{"formula": "hydrogen-free a-SiOC containing 9 at.% carbon (Si42C10O64 cell)", "case": "reaction Si-O + CH3OH → Si-OCH3 + H-O of one molecule with one Si-O bond, representative scissile bond of 1.67 Å, attacked Si center bearing 3 O and 1 C, departing O 2-fold coordinated by Si with a bond angle of 131°", "xc": "transition-state theory on r2SCAN+rVV10", "remark": "not checked against measurements; the glass is a bond-switching model; other bonds change too; no tunnelling or back reaction", "log10 of the rate per bond in s⁻¹ (in equilibrium with the gas at 1 bar, 400 °C)": -10.9, "log10 of the rate per bond in s⁻¹ (in equilibrium with the gas at 1 bar, 900 °C)": -4.8}
{"formula": "NaCl-type MgO supercell (16 f.u.) with 2 Sc and 2 Li substituting for Mg", "case": "minimum-energy configuration among those sampled, fully optimized, C2/m symmetry, a ≤ b ≤ c in pseudocubic notation", "xc": "DFT-LDA", "remark": "the same calculation in r2SCAN+rVV10 missed its lab check", "soft-mode frequency along a [cm-1]": 360, "soft-mode frequency along b [cm-1]": 382, "soft-mode frequency along c [cm-1]": 382, "soft-mode share of the ionic permittivity along a": 0.10, "soft-mode share of the ionic permittivity along b": 0.19, "soft-mode share of the ionic permittivity along c": 0.19}